Simulation summary

clean RuAl(110), surface Ru atom (bonded to H, 6 Al and 4 Ru; level with the adsorbate-free surface's top heavy atom; one of 2 alike) beside reacted PH3 (split into HP (on Ru) and 2 × H (on Ru)), coverage 1.00 × 10¹⁴ cm⁻² by PBEsol ΔSCF on r²SCAN+rVV10 geometries (remark: its lab check passed, but had no case like this; its calibration, in a metal, may not carry over; other products may be lower) => BE(Ru 3d5/2) relative to the Fermi edge with single-line experimental calibration 278.63 eV
clean (0001) surface of ruthenium, surface Ru atom (bonded to H and 9 Ru; level with the adsorbate-free surface's top heavy atom) beside intact adsorbed Hf(NEtMe)4, coverage 0.63 × 10¹⁴ cm⁻² by r²SCAN ΔSCF on r²SCAN+rVV10 geometries (remark: its lab check passed, but had no case like this) => BE(Ru 3d5/2) relative to the Fermi edge with single-line experimental calibration 279.68 eV, XPS chemical shift of Ru 3d5/2 from the substrate component -0.32 eV, initial-state term of ΔE_B(Ru 3d5/2) relative to the substrate line -0.27 eV, final-state term of ΔE_B(Ru 3d5/2) relative to the substrate peak -0.05 eV